| Compound | Space group | System | Theory | Remark | ω_max(Γ) [cm^-1] |
|---|---|---|---|---|---|
| YAuOSe | Cmme | - | r2SCAN | without LO-TO splitting | 497 |
| LaScAs | P4/nmm | - | PBEsol | without LO-TO splitting | 269 |
| HfZrRu2Sn2 | P-4m2 | - | PET-OMAD-S (machine-learned potential) | without LO-TO splitting | 183 |
| Ba2Cu3AgO4 | C2/m | -2% uniaxial strain along [010] | r2SCAN | without LO-TO splitting | 616 |